Simulation summary

r²SCAN+rVV10 predicts that the (001) facet of Sc3Te4 [C2/m] (half a plane of Sc termination above Te) has a mean surface energy of 0.99 J/m² and a mean tensile surface stress averaged over directions of -0.1 N/m.
r²SCAN+rVV10 with HSE06 band edges gives Ni on Hg's site in cinnabar (HgS) [P3221] a unpaired electrons (charge +3) of 1, a unpaired electrons (charge +2) of 0.00, a unpaired electrons (charge +1) of 1, a unpaired electrons (charge 0) of 2 and a unpaired electrons (charge -1) of 1.
r²SCAN+rVV10 gives the (111) surface of Na2Te [Fm-3m] (ending in Na over Te, from the bulk band edges) an ionization potential of 4.3 eV.
HSE06 predicts that interstitial Si (Si_i) diffusion in zinc blende BAs [F-43m] (charge state +2) (remark: In r2SCAN a form with the displaced host atom further from the guest, or the host further rearranged, lies up to 0.8 eV below the lowest compact form) has a migration barrier (in all three dimensions) of 1.57 eV.
r²SCAN+rVV10 gives the (02-21) facet of Cu-MOF-74 (C8H2Cu2O6) (O termination above 2 O (out of HCO2), HC (out of HCO2) and Cu, from the bulk band edges) an electron affinity of 5.4 eV.
r2SCAN gives the (001) facet of TiGeSb [P4/nmm] (Sb termination above Ti) a work function of 4.7 eV.
r2SCAN gives a H interstitial neighboring a vacant Zr site (H_i–Va_Zr) in HfZrO4 [Pc] (an ordered alloy) (remark: the host may rearrange around v_Zr–H_i(+1); the host may rearrange around v_Zr–H_i(0)) a transition level above valence band (+1/0) of 0.45 eV.
r²SCAN with HSE06 band edges predicts that a Ca-on-Ge antisite (CaGe) in Ca2Ge3O8 [C2/m] (site 4h at 0 0.26 0.5, in the growth that favours it most) (remark: further charges may be stable) has a formation energy with Fermi level in mid gap of 2.88 eV.
r²SCAN+rVV10 with HSE06 band edges gives a N dopant on an O site (NO) in stibioclaudetite (SbAsO3) [P21/c] (site 4e at 0.35 0.64 0.45) (remark: further charges may be stable) a unpaired electrons (charge +3) of 0.00, a unpaired electrons (charge +1) of 0.00, a unpaired electrons (charge 0) of 1 and a unpaired electrons (charge -1) of 0.00.
r²SCAN+rVV10 gives MnF5 [Pnma] an energy above hull of 22 meV/atom, a cohesive energy of 3.48 eV/atom and a density of 3.21 g/cm³.
r2SCAN predicts that a neutral vacant Dy site (VDy) in Dy2O2S [P-3m1] (Dy-rich) has a formation energy of 12.2 eV.
r2SCAN predicts that the (101) surface of YNi2P2 [I4/mmm] (ending in P over Ni) has a work function of 4.9 eV.
HSE06 predicts that the (001) facet of Gd3CI3 [P21/m] (2 I termination above Gd, from the bulk band edges) has an electron affinity of 3.0 eV.
r²SCAN+rVV10 predicts that Nb2CTeS [P3m1] has an exfoliation energy of 31.7 meV/Å², an exfoliation energy of 61 meV/atom, a layer states at Fermi level of 0.23 per eV per atom, a layer band overlap of 0.21 eV and a layer step in vacuum level of 1.52 eV.
r2SCAN predicts that a dilute solid solution of tantalum in HfMn6Ge6 [P6/mmm] (remark: it replaces Hf; with a chemical potential of -1.59 eV for the replaced atom) has a heat of solution from its element of -0.14 eV.
r2SCAN predicts that the (011) facet of La3BiO7 [Cmcm] (2 O termination above O and 2 O) has a surface energy of 0.9 J/m2.
r2SCAN gives the (101) facet of HoVO4 [I41/amd] (Ho termination above 2 O) a surface energy of 1.1 J/m2.
HSE06 predicts that the (100) facet of Lu2Cu2O5 [Pna21] (half a plane of O termination above Cu, Lu, half a plane of O, O, 2 O, Lu, Cu, Cu, Lu, 2 O, O, 2 O, Lu, Cu, Cu, Lu, 2 O, O, 2 O, Lu, Cu, Cu, Lu, 2 O and O, from the bulk band edges) has an ionization potential of 6.8 eV.
r2SCAN gives the (101) surface of Li2Ag4P6O18·2H2O [P-1] (ending in H over half a plane of O, Li, AgH, O and O) a calculated gap at face of 2.78 eV.
HSE06 predicts that a Co dopant on a Zn site (CoZn) in Zn4Te3Se [P-43m] has a transition level above valence band (0/-1) of 1.63 eV and a transition level below conduction band (0/-1) of 0.45 eV.
r²SCAN with HSE06 band edges gives a H interstitial (H_i) in Li3NbO4 [P2/c] (in the growth that favours it most) (remark: further charges may be stable) a formation energy with Fermi level in mid gap of 0.55 eV.
DD-RSH-CAM predicts that a vacant As site (VAs) in Ti2Rh2SbAs [Pm] (site 1b at 0.62 0.5 0.37) (remark: further charges may be stable) has a transition level above valence band (+1/0) of 0.42 eV, a transition level below conduction band (+1/0) of 0.93 eV, a transition level above valence band (0/-1) of 0.47 eV, a transition level below conduction band (0/-1) of 0.88 eV, a transition level above valence band (-1/-2) of 0.73 eV and a transition level below conduction band (-1/-2) of 0.62 eV.
r2SCAN gives the (112) facet of Mo2CoB2 [Immm] (B termination above Mo) a work function of 4.9 eV.
r2SCAN predicts that the (010) facet of MgAu2F8 [P21/c] (F termination above AuF2 (out of AuF3), F (out of AuF3) and Mg, from the bulk band edges) has an electron affinity of 6.3 eV.